crystal  symmetry  functional  result
AgPt2Fe  P4/mmm  r2SCAN meta-GGA  bulk modulus B 182 GPa
BaAu2GaSn  P4/nmm  r2SCAN meta-GGA  volume 24.5 Å3/atom
CrMgCsCl6  P312  HSE06 hybrid DFT  largest magnitude of the magnetisation integrated over one Cr-centred atomic sphere 2.77 μB
ScBaKF6  P-31c  r2SCAN meta-GGA  density of states effective mass for electrons 0.70 m0; Nc at room temperature 1.5e+19 cm⁻³; E_CB2 − E_CB1 0.29 eV; hole effective mass mh* 14 m0; density-of-states mass md* for holes 10 m0; effective valence band density of states (300 K) 7.9e+20 cm⁻³
SnAuCu14  Amm2  r2SCAN meta-GGA  average Bader volume of Cu 12.0 Å³; average Bader volume of Au 18.0 Å³; average Bader volume of Sn 15.8 Å³
NpBiNa2Se4  P2/m  r2SCAN+rVV10  total magnetic moment per atom 0.00 μ_B/atom
Bi3RhCa3  C2/m  r2SCAN+rVV10  number of electrons in occupied 4d states per Rh atom 8.7; rhodium 4d band centre (filled states only, Fermi level at zero) -2.11 eV; number of electrons in occupied 6s states per Bi atom 1.8; bismuth 6s band centre (filled states only, Fermi level at zero) -11.10 eV; number of electrons in occupied 6p states per Bi atom 4.1; bismuth 6p band centre (filled states only, Fermi level at zero) -2.65 eV
SnCu3Pd4  P4/mmm  r2SCAN meta-GGA  Fermi-level density of states g(EF) in the presence of SOC 0.28 per eV per atom